Simulation summary

Q: What does r²SCAN give for ZnCd2C3N6 (C2/m, #12) (-1% (010) biaxial strain)?
A: The strain-induced change in total energy is 1.756 meV atom⁻¹ and the average in-plane normal stress (+ tensile, − compressive) is -2.304 GPa.

Q: What does HSE give for Ca6ZrSe8 (Fm-3m, #225) (under 4 GPa pressure)?
A: The theoretical min. direct gap is 2.373 eV.